Computed values

We ran DFT (PBEsol) on Fe3NiP10Se2 [P-1] and found that its shear modulus is 115 GPa and its elastic modulus is 276 GPa.
When LiMoO2 [R-3m] is calculated with r2SCAN+U, the shear modulus is 36 GPa and the elastic modulus is 98 GPa.
When the (110) surface of TiMnFeSi [F-43m] is calculated with r2SCAN meta-GGA, the work function φ is 4.5 eV.
We ran r2SCAN meta-GGA on spinel Mg2GeO4 (temperature: 300) and found that its largest principal value of the r2SCAN BTE lattice thermal conductivity tensor at 300 K is 34.52 W m-1 K-1, its isotope-pure κ_ph at T = 300 K, averaged over directions (BTE, r2SCAN) is 36.04 W m-1 K-1, its r2SCAN BTE 4ph share of heat-carrying phonon scattering at T = 300 K is 2.5 %, its phonon MFP at 50% of cumulative κ_L at 300 K from the Boltzmann transport equation with r2SCAN is 120.1 nm, its BTE-calculated LTC along the a axis at 300 K using r2SCAN is 34.52 W m-1 K-1 and its κ_L along b at 300 K (r2SCAN, phonon BTE) is 34.52 W m-1 K-1.
When K3NaSn4O6 [R3] is calculated with r2SCAN+rVV10, the D_calc is 4.36 g/cm3, the decomposition energy ΔE_d (compound minus competing phases) is 46 meV/atom and the cohesive energy E_c is 4.10 eV atom⁻¹.
We ran HSE06 hybrid DFT on TlHoS2 [R-3m] (remark: 4f levels left out) and found that its calculated energy band gap is 2.0 eV.
We ran HSE06 hybrid DFT on ordered In0.25Al0.75As [P-43m] and found that its BTE-calculated a-axis lattice thermal conductivity κ_L at T = 300 K at the HSE06 level is 31.31 W m-1 K-1, its HSE06 phonon thermal conductivity in the b direction at 300 K from Boltzmann transport theory is 31.31 W m-1 K-1, its BTE-predicted c-direction phonon thermal conductivity κ_ph at 300 K in HSE06 is 31.31 W m-1 K-1, its phonon mean free path at 50% cumulative lattice thermal conductivity at 300 K (BTE, HSE06) is 290.6 nm, its mean lattice contribution to the thermal conductivity at 300 K with all elements monoisotopic (Boltzmann equation, HSE06) is 31.40 W m-1 K-1 and its fraction of the scattering of heat-carrying phonons arising from four-phonon (4ph) processes in an HSE06 Boltzmann transport calculation at 300 K is 12.0 %.
We ran Boltzmann equation in r2SCAN+U on Cu2MoO4 [C2/c] (temperature: 300) and found that its average lattice thermal conductivity at 300 K from the Boltzmann transport equation with r2SCAN+U is 3.67 W m-1 K-1, its lattice thermal conductivity along the least conductive direction at 300 K (BTE, r2SCAN+U) is 1.37 W m-1 K-1, its lattice thermal conductivity anisotropy κ_max/κ_min at 300 K (r2SCAN+U, BTE) is 5.41, its average phonon linewidth-to-frequency ratio at 300 K from the Boltzmann transport equation with r2SCAN+U is 3.26 % and its relative contribution of phonon coherences to the lattice thermal conductivity at 300 K (BTE, r2SCAN+U) is 7.81 %.
When LiAlTiO4 [P4322] is calculated with r2SCANh (remark: without LO-TO splitting), the highest Γ-point phonon frequency is 732 cm-1.
We ran r2SCAN+U on Ba5SrFe4Ga2Si3O21 [P2] and found that its shear modulus is 39 GPa and its elastic modulus is 102 GPa.
We ran r2SCAN meta-GGA on HfTiTa2Re4 [P4/mmm] and found that its D_calc is 17.10 g/cm3, its decomposition energy ΔE_d (compound minus competing phases) is 38 meV/atom, its cohesive energy E_c is 7.61 eV atom⁻¹ and its D(E_F) is 0.49 per eV per atom.
We ran linear response in r2SCAN on Ta3B2S3 [P3m1] and found that its electron-phonon coupling constant λ is 0.36.
When Li2In2TeS3 [C2] is calculated with HSE06 hybrid DFT, the calculated energy band gap is 2.8 eV.
We ran r2SCAN meta-GGA on Hf3H8 [R-3m] and found that its D_calc is 10.82 g/cm3, its decomposition energy ΔE_d (compound minus competing phases) is 25 meV/atom, its cohesive energy E_c is 3.87 eV atom⁻¹ and its D(E_F) is 0.23 per eV per atom.
We ran r2SCAN meta-GGA on Ra3Bi4O12 [P4/mmm] and found that its V/N is 17 Å³/atom.
When Fe2Ga3N5 [Cmc21] is calculated with HSE06 hybrid DFT, the calculated E_g^dir is 3.51 eV and the calculated band gap with SOC is 3.42 eV.